gaseous IrH2F, name: fluorodihydridoiridium / binary-encounter-Bethe (BEB) theory on G0W0 levels//ωB97X-D3(BJ) (remark: not checked against measurements) / total electron ionization cross section at 70 eV: 8.77 Å² / total electron ionization cross section at 100 eV: 8.71 Å² / total electron ionization cross section at 200 eV: 7.22 Å² / total electron ionization cross section at 500 eV: 4.43 Å² / total electron ionization cross section at 1000 eV: 2.73 Å²
SiHN(CH3)2* → SiN(CH3)2* + H* on Co/Si-terminated CoSi2(110) / harmonic transition-state theory on rev-vdW-DF2 (remark: this method missed its lab check on barriers) / log10(k1/s⁻¹), forward step, T = 200 °C: 11.6 / log10(k1/s⁻¹), forward step, T = 300 °C: 11.8 / log10(k1/s⁻¹), forward step, T = 400 °C: 12.0 / log10 kb (s⁻¹ per site, unit coverages) at 300 °C: 8.0
bare tetragonal SrTiO3(001), SrO-ended, ordered monolayer of the phosphonic acid C4H11O3P (R-PO(OH)2 → RPO3H* + H*, R = butyl, H* on a surface anion), Γ = 2.2 molecules nm⁻², 2/cell / rev-vdW-DF2 (remark: this kind of calculation missed its lab check; such tilts were far too large; protons moved, so the layer isn't quite the equation's product; includes a rearrangement of the surface) / average chain tilt angle with respect to the surface normal: 94.5 deg
B3 aluminum arsenide, Si–O complex (Si_{Al}–O_{As}), charge 0, C3v symmetry, local vibrational mode: the 7th highest of 8, shared by the defect's O and Si, in a phonon gap / r2SCAN (remark: its lab check passed, but had no case like this) / harmonic ¹⁶O → ¹⁸O isotope shift for the defect O atom: -5.0 cm⁻¹ / Δω_harm (²⁸Si→³⁰Si at defect Si): -3.8 cm⁻¹